| Crystal | Symmetry | System | Functional | Result |
|---|---|---|---|---|
| orthorhombic ordered In0.2Ga0.8P0.2As0.8 | Imm2 | - | DFT-r2SCAN | reciprocal of the direction-averaged inverse hole effective mass 0.136 m₀ |
| monoclinic La3Pt4Ge2 | C2/m | - | DFT-PBEsol | volume per atom 22.1 A^3/atom |
| tetragonal Hf5Cu3 | P4/mmm | neutral copper vacancy defect (13-fold site), 32-atom supercell, Hf-rich conditions | DFT-PBEsol | E_f 0.99 eV |
| monoclinic Hf3SnS8 | P2/m | freestanding sheet, 2-layer | rev-vdW-DF2 | ionization energy 6.69 eV |
| orthorhombic ordered Ba0.5Ca0.5O | Pnma | rubidium on the barium site, 1/8 substitution | PBE0 | calculated largest energy gap near the Fermi level 3.979 eV; calculated energy of the lowest unoccupied state relative to the highest occupied state 0.418 eV; maximum spin magnetic moment on a single atom 0.285 μB |
| orthorhombic ordered SnS0.5Se1.5 | Pmn21 | - | HSE06+D3 | calculated lowest direct bandgap 1.482 eV |
| monoclinic MgZrNb2O8 | P2 | neutral niobium vacancy defect (site 2 of 2), calculated in a cell of 48 atoms | r2SCAN+D3(BJ) | total spin magnetic moment of the cell 5 μB; maximum spin magnetic moment on a single atom 1.251 μB |
| orthorhombic Sc4PtAu3 | Pmmm | neutral gold on the scandium site (next to 4 Au, 4 Pt and 6 Sc), 32-atom simulation cell, with respect to the elemental phases | DFT-r2SCAN | E_f 0.13 eV |